Computed values

- open-framework silicon (Si24), -2.25% biaxial strain in the (001) plane: PBE frequency of the lowest Γ-point optical mode (negative values denote imaginary frequencies) 56.41 cm⁻¹